{"compound": "bare Ta(110)", "system": "ordered monolayer of the phosphonic acid C11H25O3P (R-PO(OH)2 → RPO3H* + ½ H2, R = undecyl), 4.35 molecules per nm², 1 per cell", "method": "optB88-vdW on rev-vdW-DF2 geometries", "remark": "not checked against measurements", "reaction energy per molecule (from the uncoated surface and the gas, negative if favourable) [eV]": -4.41}
{"compound": "uncoated W2N(001) in the tetragonal β-Mo2N structure type", "system": "ordered monolayer of the phosphonic acid C8H19O3P (R-PO(OH)2 → RPO3H* + ½ H2, R = octyl), coverage 3.64 molecules nm⁻², 2 per surface cell", "method": "r2SCAN+rVV10 on rev-vdW-DF2 geometries", "remark": "not checked against measurements; the uncoated surface has a lower, rebuilt form", "reaction energy per molecule (from the uncoated surface and the gas, negative if favourable) [eV]": -4.38}
{"compound": "bare Rh(111) surface", "system": "ordered monolayer of the thiol C7H8S (R-SH → RS* + ½ H2, R = benzyl), coverage 4.02 molecules nm⁻², 2 per surface cell", "method": "optB88-vdW on rev-vdW-DF2 geometries", "remark": "not checked against measurements", "reaction energy per molecule (from the uncoated surface and the gas, negative if favourable) [eV]": -2.48}
{"compound": "bare RuAl(110) surface", "system": "ordered monolayer of C6H6O (R-OH → RO* + ½ H2, R = phenyl), coverage 3.19 molecules nm⁻², 2 per surface cell", "method": "r2SCAN+rVV10 on rev-vdW-DF2 geometries", "remark": "not checked against measurements; r2SCAN+rVV10's magnetism here may be an artefact; a ring has leant over, and binds through its carbons", "reaction energy per molecule (from the uncoated surface and the gas, negative if favourable) [eV]": -1.58}
{"compound": "bare monoclinic WO3(001) substrate", "system": "ordered monolayer of the carboxylic acid C7HF5O2 (R-COOH → RCOO* + H*, R = pentafluorophenyl, H* on a surface anion), coverage 1.84 molecules nm⁻², 1 per surface cell", "method": "r2SCAN+rVV10 on rev-vdW-DF2 geometries", "remark": "not checked against measurements; protons moved, so the layer isn't quite the equation's product", "reaction energy per molecule (from the uncoated surface and the gas, negative if favourable) [eV]": -1.64}
{"compound": "bare GaN(10-10) surface", "system": "ordered monolayer of the thiol C2H6S (R-SH → RS* + H*, R = ethyl, H* on a surface anion), coverage 3.04 molecules nm⁻², 1 per surface cell", "method": "r2SCAN+rVV10 on rev-vdW-DF2 geometries", "remark": "not checked against measurements", "reaction energy per molecule (from the uncoated surface and the gas, negative if favourable) [eV]": -3.06}
{"compound": "clean rutile SnO2(110)", "system": "ordered monolayer of the alcohol C4H10O (R-OH → RO* + H*, R = butyl, H* on a surface anion), coverage 2.33 molecules nm⁻², 1 per surface cell", "method": "BEEF-vdW on rev-vdW-DF2 geometries", "remark": "not checked against measurements; sensitive to the slab's thickness", "reaction energy per molecule (from the uncoated surface and the gas, negative if favourable) [eV]": -1.63}
{"compound": "bare Au(111) surface", "system": "ordered monolayer of the amine C8H19N (R-NH2 → RNH2*, R = octyl), coverage 3.92 molecules nm⁻², 2 per surface cell", "method": "BEEF-vdW on rev-vdW-DF2 geometries", "remark": "not checked against measurements; without the herringbone reconstruction; not every molecule is bonded to the surface", "reaction energy per molecule (from the uncoated surface and the gas, negative if favourable) [eV]": -0.64}
{"compound": "bare Ir(111)", "system": "ordered monolayer of the carboxylic acid C12H24O3 (R-COOH → RCOO* + ½ H2, R = 11-hydroxyundecyl), 4.49 molecules per nm², 2 per cell", "method": "r2SCAN+rVV10 on rev-vdW-DF2 geometries", "remark": "not checked against measurements; a thicker slab probably binds a little more strongly", "reaction energy per molecule (from the uncoated surface and the gas, negative if favourable) [eV]": -1.89}
{"compound": "bare hexagonal La2O3(0001)", "system": "ordered monolayer of the thiol C8H18S (R-SH → RS* + H*, R = octyl, H* on a surface anion), coverage 2.99 molecules nm⁻², 2 per surface cell", "method": "r2SCAN+rVV10 on rev-vdW-DF2 geometries", "remark": "not checked against measurements; includes a rearrangement of the surface", "reaction energy per molecule (from the uncoated surface and the gas, negative if favourable) [eV]": -1.81}
{"compound": "bare Ni(111) surface", "system": "ordered monolayer of the carboxylic acid C9H18O2 (R-COOH → RCOO* + ½ H2, R = octyl), coverage 4.81 molecules nm⁻², 1 per surface cell", "method": "rev-vdW-DF2", "remark": "not checked against measurements", "reaction energy per molecule (from the uncoated surface and the gas, negative if favourable) [eV]": -1.47, "reaction energy per area (from the uncoated surface and the gas, negative if favourable) [eV/nm²]": -7.1, "work function of the uncoated surface [eV]": 5.36}
{"compound": "bare Co(0001) surface", "system": "ordered monolayer of the thiol C12H10S (R-SH → RS* + ½ H2, R = biphenyl-4-yl), coverage 3.17 molecules nm⁻², 1 per surface cell", "method": "r2SCAN+rVV10 on rev-vdW-DF2 geometries", "remark": "not checked against measurements", "reaction energy per molecule (from the uncoated surface and the gas, negative if favourable) [eV]": -2.46, "work function of the uncoated surface [eV]": 5.14}
{"compound": "bare Cu(110) surface", "system": "ordered monolayer of the thiol C18H38S (R-SH → RS* + ½ H2, R = octadecyl), coverage 4.46 molecules nm⁻², 2 per surface cell", "method": "optB88-vdW on rev-vdW-DF2 geometries", "remark": "not checked against measurements; without the metal adatoms that real thiolates bind; a thicker slab binds a little more weakly", "reaction energy per molecule (from the uncoated surface and the gas, negative if favourable) [eV]": -3.57}
{"compound": "bare CoSi2(111), ending in a Si-Co-Si trilayer", "system": "ordered monolayer of the amine C8H19N (R-NH2 → RNH2*, R = octyl), coverage 4.1 molecules nm⁻², 2 per surface cell", "method": "rev-vdW-DF2", "remark": "not checked against measurements; not every molecule is bonded to the surface", "reaction energy per molecule (from the uncoated surface and the gas, negative if favourable) [eV]": -1.34, "reaction energy per area (from the uncoated surface and the gas, negative if favourable) [eV/nm²]": -5.5}
{"compound": "bare Ag(111) surface", "system": "ordered monolayer of the alkyne C10H18 (R-C≡CH → RCC* + ½ H2, R = octyl), coverage 4.63 molecules nm⁻², 1 per surface cell", "method": "optB88-vdW on rev-vdW-DF2 geometries", "remark": "not checked against measurements", "reaction energy per molecule (from the uncoated surface and the gas, negative if favourable) [eV]": -0.94}
{"compound": "clean rutile TiO2(110)", "system": "ordered monolayer of the phosphonic acid C11H25O3P (R-PO(OH)2 → RPO3H* + H*, R = undecyl, H* on a surface anion), coverage 3.49 molecules nm⁻², 2 per surface cell", "method": "optB88-vdW on rev-vdW-DF2 geometries", "remark": "not checked against measurements; sensitive to the slab's thickness; protons moved, so the layer isn't quite the equation's product", "reaction energy per molecule (from the uncoated surface and the gas, negative if favourable) [eV]": -3.70}